Simulation summary

| formula | space group | case | method | remark | result |
|---|---|---|---|---|---|
| Mg7Se5Te2 | R3m | - | r2SCAN meta-GGA | - | direction-averaged hole mass m_h (harmonic mean) 0.551 m0 |
| CsMg3ZnPAs2 | Pmm2 | - | r2SCAN meta-GGA | - | direction-averaged hole mass m_h (harmonic mean) 0.469 m0; median of the optical transition energies 4.414 eV |
| PbSnLi₈O₈ | Amm2 | - | r2SCAN meta-GGA | - | direction-averaged hole mass m_h (harmonic mean) 1.611 m0 |
| carbon bisulfide | Pbcn | pressure: 1 GPa | EV93 | doubtful | direction-averaged hole mass m_h (harmonic mean) 1.119 m0 |
| Ag₄HF₃ | Pm3̄m | - | WC | - | direction-averaged hole mass m_h (harmonic mean) 0.529 m0 |
| C₂₆H₈Br₂F₁₄N₂O₄ | P1̄ | - | OFR2 | doubtful | direction-averaged hole mass m_h (harmonic mean) 4.487 m0 |
| C₆H₁₄N₄O₆ | P2₁/c | biaxially strained by +1.5% in the (100) plane | DFT-LDA | doubtful | direction-averaged hole mass m_h (harmonic mean) 5.977 m0 |
| C₄H₄I₂ZnN₂ | C2/c | - | r2SCAN+D3(BJ) | - | direction-averaged hole mass m_h (harmonic mean) 0.709 m0; G_Hill 9.24 GPa; polycrystalline Young's modulus (Hill) 23.53 GPa; Poisson's ratio from the Hill-averaged bulk and shear moduli 0.274 |